low quartz (silica), bromine dopant on an oxygen site (Br_O) | DD-RSH-CAM | d_min(Br–Si), q = +1 2.25 Å | distance of the Br atom from the lattice site, charge +1 0.66 Å | d_min(Br–Si), q = 0 2.14 Å | distance of the Br atom from the lattice site, charge 0 0.62 Å | d_min(Br–Si), q = -1 2.12 Å | distance of the Br atom from the lattice site, charge -1 0.52 Å
CH on B-precovered Ir(111) (23.3 B/nm²), 1.03 nm² cell | rev-vdW-DF2 (remark: this method missed its lab check on clean surfaces; the surface itself rearranges; the layer rearranges into a lower form than its reference; the search may have missed a lower arrangement of the layer) | E_form using CH₄ gas and H₂ gas as references -0.37 eV | weakening of adsorption relative to the clean surface (positive if weaker) -0.78 eV